r2SCAN gives a neutral Zn vacancy defect (Vac_{Zn}) in MgCdZnO3 (magnesium cadmium zinc oxide) in P-4m2, tetragonal (cell size N_atoms = 48) a mean outward shift of the defect site's first shell of neighbours of 0.298 Å and a largest shift of a host atom of 0.306 Å. LAK gives AgIn3As2Te2 in P-4m2, tetragonal a calculated widest gap near the Fermi level of 0.304 eV and a calculated gap between filled and empty levels of 0.304 eV.